DFT results

SnCSi6 (Cm) / DFT (PBEsol) (remark: doubtful: the cell and its end members may not have kept one structure) / energy of mixing from SnSi3 and CSi3 in the Cm structure 157.2 meV/atom